{"compound": "monoclinic antimony oxychloride (SbOCl)", "space_group": "P21/c", "system": "(001) face, SbO-terminated, with Cl beneath, from the bulk band edges", "method": "hybrid DFT (HSE06)", "valence band maximum below the vacuum level [eV]": 6.74}
{"compound": "monoclinic lanthanum diarsenide (LaAs2)", "space_group": "P21/c", "system": "O_{As}, site 4e at 0.46 0.15 0.67, in the growth that favours it most", "method": "r2SCAN+rVV10 with HSE06 band edges", "defect formation enthalpy with the Fermi energy at midgap [eV]": 1.63}
{"compound": "monoclinic Tl2Rb3I5", "space_group": "C2/m", "system": "Tl_{Rb}, site 4i at 0.2 0 0.8, in the growth that favours it most", "method": "r2SCAN+rVV10 with HSE06 band edges", "remark": "further charges may be stable", "formation energy in the 0 charge state with the Fermi level at the valence band maximum [eV]": 0.00}
{"compound": "triclinic Ba2P2TeO9", "space_group": "P-1", "system": "(011) face, O-terminated, with O and Te beneath, from the bulk band edges", "method": "DFT (r2SCAN)", "E_vac − E_CBM [eV]": 2.47}
{"compound": "rock-salt scandium nitride", "space_group": "Fm-3m", "system": "N–Sc exchange defect, charge: 0", "method": "DFT (r2SCAN)", "remark": "ends as another defect, in which an exchanged atom lies far from the site that it was given", "defect formation energy E_form of a closely spaced antisite pair [eV]": 18.96}
{"compound": "orthorhombic CuLaSrSe3", "space_group": "Cmcm", "system": "(010) face, terminated by half a plane of Sr, with 2 Se beneath, from the bulk band edges", "method": "hybrid DFT (HSE06)", "valence band maximum below the vacuum level [eV]": 3.87}
{"compound": "chalcopyrite copper aluminum diselenide", "space_group": "I-42d", "system": "(101) face, Cu-terminated, with Se and Cu beneath, from the bulk band edges", "method": "DFT (r2SCAN)", "E_vac − E_CBM [eV]": 3.66}
{"compound": "Mn0.25V0.75O2", "space_group": "Pnma", "system": "configurationally random alloy", "method": "r2SCAN+U", "formation energy per atom [eV per atom]": -2.26}
{"compound": "LN-type zinc metatitanate", "system": "Co_{Zn}", "method": "hybrid DFT (HSE06)", "(3+/2+) triple donor level above the valence band [eV]": 0.03, "(3+/2+) triple donor level below the conduction band [eV]": 4.54, "(2+/+) double donor level above the valence band [eV]": 0.65, "(2+/+) double donor level below the conduction band [eV]": 3.92, "(+/0) donor level above the valence band [eV]": 1.52, "(+/0) donor level below the conduction band [eV]": 3.05}
{"compound": "Pb2ZrTiO6", "space_group": "R3m", "system": "Sn on Ti's site", "method": "r2SCAN with HSE06 band edges", "(+/0) donor level above the valence band [eV]": 0.20, "(+/0) donor level below the conduction band [eV]": 3.68}
{"compound": "monoclinic AgBaAsS3", "space_group": "C2/m", "system": "(110) face, BaAgS-terminated, with S beneath", "method": "r2SCAN+rVV10", "surface relaxation Δz of the outer S atoms (relative to the slab center, outward positive) [angstrom]": -0.01, "surface relaxation Δz of the outer Ba atoms (relative to the slab center, outward positive) [angstrom]": -0.33, "surface relaxation Δz of the outer Ag atoms (relative to the slab center, outward positive) [angstrom]": -0.32}
{"compound": "tetragonal ordered Mg0.5Hg0.5SiP2", "space_group": "I-4", "system": "Vac_{Mg}", "method": "hybrid DFT (HSE06)", "remark": "further charges may be stable", "(4+/3+) transition level above the valence band [eV]": 0.32, "(4+/3+) transition level below the conduction band [eV]": 1.88, "(3+/-) transition level above the valence band [eV]": 0.48, "(3+/-) transition level below the conduction band [eV]": 1.72, "(-/2-) double acceptor level above the valence band [eV]": 0.80, "(-/2-) double acceptor level below the conduction band [eV]": 1.40}